Calculated properties

AlGa$_{4}$La(110) slab [Cmcm, no. 63], slab thickness = 12.9 Å by r2SCAN+SOC → work function 3.32 eV
AlF$_{6}$K$_{2}$(11$\bar{2}$0) slab [P$\bar{3}$m1, no. 164], slab thickness = 11.2 Å by SG4 → work function 8.03 eV
In$_{2}$Rh(111) slab [Fm$\bar{3}$m, no. 225], slab thickness = 14.5 Å by HSE06 hybrid DFT → work function 3.97 eV
Mo$_{4}$NbW$_{2}$(110) slab [Fmmm, no. 69], slab thickness = 3.9 Å by r2SCAN+SOC → work function 4.16 eV
Fe7Co [I4/mmm], (100) surface, 7.9 Å film by GGA-PBEsol → work function 4.95 eV
Ge$_{2}$LaPd$_{4}$(001) slab [P4$_{2}$/mnm, no. 136], slab thickness = 3.9 Å by WC → work function 3.89 eV
AlCo$_{2}$Ni(100) slab [I$\bar{4}$m2, no. 119], slab thickness = 7.3 Å by DFT-LDA → work function 5.04 eV
BIr$_{6}$Sc$_{2}$(111) slab [Fm$\bar{3}$m, no. 225], slab thickness = 13.8 Å by r2SCAN meta-GGA → work function 5.16 eV
Ag$_{2}$Cu$_{3}$(101) slab [I4/mmm, no. 139], slab thickness = 8.2 Å by vdW-DF-cx → work function 4.29 eV
La2O [P4/mmm], (110) surface, 5.1 Å film by r2SCAN meta-GGA → work function 2.32 eV
AsSmTe(010) slab [Pnma, no. 62], slab thickness = 8.1 Å by GGA-PBEsol → work function 4.05 eV
ScZr$_{8}$(001) slab [I4/mmm, no. 139], slab thickness = 8.8 Å by MVS → work function 3.68 eV
Y7Pd2S2 [Imm2], (010) surface, 14.9 Å film by r2SCAN meta-GGA → work function 3.62 eV
Ni$_{8}$Pt(101) slab [I4/mmm, no. 139], slab thickness = 12.8 Å by GGA-PBEsol → work function 4.86 eV
Al$_{2}$BRh$_{6}$(111) slab [Fm$\bar{3}$m, no. 225], slab thickness = 9.0 Å by r2SCAN meta-GGA → work function 4.84 eV
Mn2CoO6, Fe substituting for Mn in a sheet, 16.7% Fe by r2SCAN meta-GGA (remark: not the ground state; doubtful) → work function 7.81 eV